Calculations on orthorhombic IrAl$_7$ [Cmmm, No. 65] with PET-OMAD-S (machine-learned potential) yield a formation energy of -0.20 eV/atom.
With r2SCAN+rVV10, we obtain for tetragonal YHfIr$_2$Al [I-4m2, No. 119] a volume of 19.5 Å³/atom.
With B3LYP, we obtain for ZnInGaTe4 [I-4] (remark: doubtful: it includes the strain energy of another functional's geometry) an energy of mixing from ZnIn2Te4 and ZnGa2Te4 in the I-4 structure of 3.820 meV/atom.
With N12-SX, we obtain for hexagonal CaAlPO [P6$_3$mc, No. 186] a calculated band gap of 3.21 eV.
With DFT-PBEsol, we obtain for SrCdSi [P63/mmc] an elastic constant C33 of 48.55 GPa, an elastic constant C44 of 34.08 GPa, a Poisson's ratio (Hill average) of 0.210, a longitudinal speed of sound in a polycrystal of 4.333 km/s, a transverse speed of sound in a polycrystal of 2.627 km/s and an elastic Debye temperature of 293.5 K.
With DFT (LDA), we obtain for trigonal Al$_2$BP$_2$As [P3m1, No. 156] (remark: without LO-TO splitting) a highest zone-center phonon frequency of 702 cm-1.
With DFT-r2SCAN, we obtain for tetragonal LiAlO$_2$ [I-42d, No. 122] a lowest optical phonon at the zone centre (negative if imaginary) of 304.4 cm⁻¹, a mean electronic relative permittivity of 2.680, a long-wavelength refractive index (mean over directions) of 1.637 and a birefringence (extraordinary less ordinary index) of 0.018. Measurements on LiAlO2 (phase not stated) find a refractive index of 1.606 (at 589 nm, along c).
With DFT-r2SCAN, we obtain for tetragonal LaSc$_2$Ga$_2$ [I4/mmm, No. 139] a resistivity times mean free path, ρλ (along c) of 17.42 10⁻¹⁶ Ω m².
Calculations on tetragonal La$_3$ZnGa$_2$ [P4/mmm, No. 123] with DFT-HSE06 yield an elastic constant C33 of 80.38 GPa, an elastic constant C44 of 39.04 GPa, a Poisson's ratio (Hill average) of 0.257, a longitudinal speed of sound in a polycrystal of 3.797 km/s, a transverse speed of sound in a polycrystal of 2.172 km/s and an elastic Debye temperature of 239.6 K.
Calculations on tetragonal V$_2$Co$_3$ [I4/mmm, No. 139] with DFT (LDA) yield a net magnetic moment of 0.33 μB/atom.
Calculations on rhombohedral CsAgF$_6$ [R-3m, No. 166] (under 1.5 GPa) with vdW-DF-cx yield a volume of 16.8 Å³/atom.
With vdW-DF-cx, we obtain for trigonal AlSiCN [P3m1, No. 156] (under biaxial strain of +2.4% in the (0001) plane, other dimensions fixed) a calculated band gap of 3.41 eV.